SevenNet-l3i5 (machine-learned potential) gives Au incorporated on the Co sublattice in monoclinic CoPtGe₂ in P2₁/m (1 in 8) a ΔE_sub of 0.89 eV.

r²SCAN+SOC predicts that Te incorporated on the S sublattice in monoclinic Ag₃SbS₂Se₂ in C2 (1 in 8) (remark: doubtful: it includes the strain energy of another functional's geometry) has a ΔE_sub of 0.40 eV.

rev-vdW-DF2 predicts that Pb incorporated on the Sn sublattice in tetragonal AgInSnTe₄ in I4̄ (1 in 5) (remark: doubtful: it includes the strain energy of another functional's geometry) has a ΔE_sub of 0.55 eV.

DFT-PBEsol predicts that Ta incorporated on the Hf sublattice in tetragonal MgHfZrZn in P4mm (1 in 8) has a ΔE_sub of 0.58 eV.

DFT-r2SCAN predicts that Nb substituting for Ta (next to 3 S and 3 Se) in Hf2Ta2SSe7 in P3m1 (1 in 6) (remark: doubtful: it includes the strain energy of another functional's geometry) has a ΔE_sub of -0.15 eV.

MACE-MPA-0 (machine-learned potential) gives Ga incorporated on the Pb sublattice (site 2 of 4) in monoclinic Pb₄Cd₂SnTe₇ in Cm (1 in 12) a ΔE_sub of 0.59 eV.

DFT-HSE06 predicts that Pb incorporated on the Sb sublattice in orthorhombic Pd₅Cu₂Sb in Fmmm (1 in 4) has a ΔE_sub of 0.86 eV.

DFT-HSE06 gives Fe incorporated on the Cu sublattice in hexagonal Hf₃Cu₂Zn₃ in P6̄2m (1 in 6) (remark: doubtful: it includes the strain energy of another functional's geometry) a ΔE_sub of 0.40 eV.